With LAK, we obtain for ScRhPtSn (No. 119) an average vF of 3.591 10⁵ m/s. Calculations on Mg2CuInS4 (I-42m) with DFT-PBEsol yield a me* of 0.18 m_0. Calculations on Fe3Ni (No. 65) with vdW-DF-cx yield a volume of 11.1 Å3/atom. Calculations on NiSeTe (No. 198) with DFT-r2SCAN (remark: doubtful: the k-mesh, or the interpolation on it, may be too coarse) yield a mean distance to the closest neighbouring atom of 2.541 angstrom, a minimum first-shell distance around Ni of 2.514 angstrom and a d_max from Ni to its first coordination shell of 2.596 angstrom. With DFT (LDA), we obtain for NiAg (No. 51) (spins alternating (010) planes) a near-Fermi-level density of states (DOS, window half-width ≈ 0.4 eV) of 1.765 states/eV per atom and a largest single-site spin moment (m_max) of 0.000 Bohr magnetons. Calculations on stannite-type Cu2CdGeTe4 with GAM yield an E_f of -0.12 eV/atom. With PET-OMat-S (machine-learned potential), we obtain for Zr2CdC (No. 194) (remark: without LO-TO splitting) a highest Γ-point phonon frequency of 561 cm-1. With PBEsol+DMFT, we obtain for Ti2GeN (No. 166) a maximum dynamically screened moment of a d shell in the paramagnetic state of 0.135 Bohr magnetons, a maximum instantaneous local moment of a d shell of 1.559 Bohr magnetons and a m*/m_band of 1.199. With r2SCAN+D4, we obtain for PN2Cl5 (P1) (remark: doubtful) a me* of 3.17 m_0. Calculations on In4N2PSb (No. 38) with PET-MAD-S 1.6 (machine-learned potential) yield a volume of 22.0 Å3/atom. With PET-OMat-S (machine-learned potential), we obtain for BaAu2SiS3Se (No. 5) (C2 order with 40% unlike pairs) an E_f of -0.84 eV/atom. Calculations on MgAl2P2 (No. 194) (on the lattice of MgIn2P2) with AM05 yield a near-Fermi-level density of states (DOS, window half-width ≈ 0.2 eV) of 0.057 states/eV per atom. Calculations on FeZn3O4 (Amm2) (spins parallel) with DFT-PBEsol yield a unit-cell parameter a of 3.152 angstrom, a lattice parameter b of 6.494 angstrom, a c-axis length of 9.285 angstrom, a crystal density of 5.521 g/cc and a mean distance to the closest neighbouring atom of 1.952 angstrom. With DFT-HSE06, we obtain for NbCo2 (P63/mmc) (-4.5% biaxial strain in the (10-10) plane) (remark: doubtful: the cell isn't fully relaxed) a near-Fermi-level density of states (DOS, window half-width ≈ 0.4 eV) of 0.527 states/eV per atom, a spin polarization near EF of -8.96 %, a largest single-site spin moment (m_max) of 2.109 Bohr magnetons, an E(ε) − E(0) of 10.67 meV per atom and a mean biaxial stress (tension positive) of -6.619 GPa. With AM05, we obtain for CaSF (No. 12) a volume of 18.4 Å3/atom. With OFR2, we obtain for Ga5Al2As4P3 (No. 160) (remark: doubtful: it includes the strain energy of another functional's geometry) an E_f of -0.47 eV/atom.